Task: estimate the PBEsol+DMFT result for Ba2FeTaO6 (P4/mmm) (P4/mmm order with 33% unlike pairs).
Answer: largest lasting moment of a d shell in the paramagnet 4.646 μB and largest instantaneous moment of a d shell 4.681 μB

Q: What does SevenNet-0 (machine-learned potential) give for Mn2CoN (P-6m2)?
A: The formation energy is -0.10 eV per atom.

Q: What does MACE-MPA-0 (machine-learned potential) give for Al8PAs3Sb4 (C2) (remark: without LO-TO splitting)?
A: The highest zone-center phonon frequency is 366 cm⁻¹.

Q: What does WC give for Sn2Te5 (C2/m) (remark: doubtful: it relaxed to a cell whose proportions differ from the given one's by over 8%)?
A: The formation energy is -0.09 eV per atom.

Task: estimate the r2SCAN+D3(BJ)-ATM result for C6H12AgN2O8 (P-1).
Answer: density of states within about 0.4 eV of the Fermi level 0.097 states/eV per atom

Task: estimate the HSE06 result for Zr3CrSe6 (R-3).
Answer: net magnetic moment 0.43 μB per atom

Q: What does PET-OMat-S (machine-learned potential) give for Be4CdSe2Te3 (R3m)?
A: The shear modulus (Hill average) is 32.07 GPa, the Young's modulus (Hill average) is 80.44 GPa, the elastic constant C11 is 98.10 GPa, the elastic constant C12 is 30.80 GPa, the elastic constant C13 is 27.58 GPa and the elastic constant C33 is 124.3 GPa.

Task: estimate the r2SCAN result for monoclinic Ga2S3 (Cc) (+1.2% biaxial strain in the (001) plane) (remark: doubtful).
Answer: hole mass (harmonic mean over directions) 0.932 m_e

Task: estimate the WC result for FePt (Pm-3m) (remark: not the ground state).
Answer: net magnetic moment 1.70 μB per atom
In experiments on FePt (L1_0, P4/mmm), the saturation moment per atom is 1.7 μB (approximate value, magnetometry).

Q: What does r2SCAN give for LiYbSn (P-6m2) (on the lattice of LiYbPb)?
A: The mean distance to the nearest neighbour is 2.969 Å and the mean distance from the Sn site to its 3 nearest neighbours is 2.847 Å.

Q: What does PBEsol+SOC give for MoPd5Si4 (P4/mmm)?
A: The density of states within about 0.2 eV of the Fermi level is 0.488 states/eV per atom.

Q: What does PET-OMat-S+D3(BJ) (machine-learned potential) give for BiOF (R-3m) (+4.5% shear strain between [1-100] and [0001])?
A: The energy relative to the unstrained cell is 3.708 meV/atom and the shear stress is 1.717 GPa.

Task: estimate the rVV10 result for Re3Se2Te4 (P-6m2).
Answer: net magnetic moment 0.19 μB per atom

Q: What does r2SCAN+rVV10 give for W3Au (Pm-3n)?
A: The volume is 15.9 Å³ per atom.

Task: estimate the r2SCAN result for HfNb6P4 (P-6m2).
Answer: formation energy -0.89 eV per atom

Q: What does AM05 give for Ag5Al4 (P-1) (-1.5% uniaxial strain along [001])?
A: The computed band gap is 0.00 eV.